DFT results

Within r2SCAN-D4//ωB97X-D3(BJ), the gas-phase dissociative ionization e⁻ + Ru(acac)2(CO)2 → Ru(acac)2(CO)⁺ + CO + 2 e⁻ (acac: acetylacetonato) (remark: not checked against measurements) is found to have an Eth (thermochemical, 0 K) of 8.63 eV. Within B2GP-PLYP-D3(BJ)//ωB97X-D3(BJ), the gas-phase dissociative ionization e⁻ + SnMeCl2 → SnMeCl + Cl⁺ + 2 e⁻ (remark: not checked against measurements) is found to have an Eth (thermochemical, 0 K) of 15.33 eV. Within r2SCAN-D4//ωB97X-D3(BJ), MoO2I⁺ formation from gas-phase MoO2ClI (e⁻ + MoO2ClI → MoO2I⁺ + Cl + 2e⁻) (remark: not checked against measurements) is found to have an Eth (thermochemical, 0 K) of 13.24 eV. the gas-phase dissociative electron attachment e⁻ + 4-ClC6H4NH2 → C6H4Cl⁻ (SMILES Clc1cc[c]cc1) + NH2 (parent molecule: 4-chloroaniline) was studied in CCSD(T)//ωB97X-D3(BJ) (remark: not checked against measurements), where its Eth (thermochemical, 0 K) equals 2.97 eV.